Calculated properties

Calculations on the band of the symmetric C-H stretch of CH3 bonded to Si (3 modes per cell) at the reacting site after the step Si-H* + SiMe3(NMe2) → Si-SiMe3* + HNMe2 on Si(110) with 100% of its topmost atoms present as Si–H (one H each) (1.3 nm² supercell) with DFT-PBEsol (remark: not checked against measurements; the product may have lower forms; rough, from few k-points) yield an infrared band strength per cell, summed over the two in-plane axes of 10 km/mol.